Calculated properties

According to HSE06 on r2SCAN geometries, the anti-phase boundary on the (110) plane in GaP (F-43m) (after sliding sideways from the ideal structure, under 3% tensile strain along the plane's normal, counting the work against that constant stress, repeated every 30 Å) (remark: not checked against measurements) has a calculated bandgap narrowing of 0.428 eV, a valence band maximum relative to that of the perfect crystal of 0.314 eV, a conduction band offset relative to the perfect crystal (positive upward) of -0.115 eV and a calculated energy gap Eg of the pristine crystal (no fault) of 2.059 eV.